DFT results

| formula | symmetry | system | theory | result |
|---|---|---|---|---|
| OsTeSe | Pmn2_1 | - | GGA-PBEsol | θ_D^el 343.8 K |
| Li6S2HI | C2 | - | GGA-PBEsol | effective mass of electrons 0.45 m0 |
| CoMo2S4 | C2/m | biaxial ε_∥ = -1%, (010) plane | GFN1-xTB (tight binding) | DOS near E_F (about ±0.2 eV) 0.745 states/eV per atom; elastic strain energy 2.192 meV atom⁻¹; average in-plane normal stress (+ tensile, − compressive) -2.161 GPa |
| B2 CoGa | Pm-3m | - | GGA-PBE | magnetic moment per atom 0.04 μB/atom |